Calculated properties

Crystal & Space group & Case & Functional & N(E) within ~0.4 eV of E$_F$ [states/eV per atom] \\
\hline
TiZrAs$_2$Te$_2$ & Imm2 & neutral $\mathrm{Zr_{Ti}}$ defect, 30 atoms per supercell & GGA-PBEsol & 0.203 \\
LaAuGa2 & R-3m & In substituting for Ga, 1 in 16 & optB86b-vdW & 0.483 \\
Au-Ag-In compound Au$_2$AgIn$_2$ & Pmmn & - & vdW-DF-cx & 0.338 \\
AgCuTl2Cl6 & I4/mmm & Pb substituting for Tl, 1 in 8 & r²SCAN & 0.272 \\
zirconium nickel silicide (ZrNi$_2$Si$_2$) & I4/mmm & $\mathrm{Cu_{Ni}}$ defect, on 1 of 10 sublattice sites & r2SCAN+rVV10 & 0.516 \\
rocksalt yttrium monosulphide & Fm-3m & $\mathrm{Se_{S}}$ defect, dopant: Se, 25% & SCAN & 0.435 \\
ordered Sn$_{0.5}$Si$_{3.5}$C & Cm & neutral $\mathrm{V_{Si}}$ defect (site 7 of 7), 30 atoms per supercell & r²SCAN & 0.096 \\
Pt-Cu compound Pt$_7$Cu & Fm-3m & $\mathrm{Ir_{Pt}}$ defect (next to 12 Pt), on 1 of 28 sublattice sites & r²SCAN & 1.107 \\